Calculated properties

In₂CTe in R3m, no. 160 by PET-MAD-S 1.6 (machine-learned potential) -> compression modulus 56 GPa
ZnCd₃Te₂Se₂ in Fmm2, no. 42 by r2SCAN -> compression modulus 48 GPa
Li₂La₂Si₂Ge in Cmc2₁, no. 36 by PET-MAD-S 1.6 (machine-learned potential) -> compression modulus 61 GPa
Al₆AsP₂Sb₃ in P31m, no. 157 by PBE -> compression modulus 60 GPa
LiMg₂Ag₃ in P3̄m1, no. 164 by PBE -> compression modulus 56 GPa
cubic spinel zinc indate by PBE -> compression modulus 135 GPa
SiGeC₂O₈ in P1, no. 1 by MACE-MPA-0 (machine-learned potential) -> compression modulus 58 GPa
PdNiSi₂ in Pmn2₁, no. 31 by PBE -> compression modulus 157 GPa
Ge₃Sn₃N₈ in P6̄, no. 174 by PET-OMat-S+D3(BJ) (machine-learned potential) -> compression modulus 82 GPa
Fe₄CoNi₃Al₈ in Pm3̄m, no. 221 by PBE -> compression modulus 164 GPa
W₃Au₅ in Im3̄m, no. 229 by EAM (force field) (remark: doubtful: the cell is unstable against strain in DFT) -> compression modulus 249 GPa
YLuScAlO₆ in R3, no. 146 by MACE-MPA-0 (machine-learned potential) -> compression modulus 161 GPa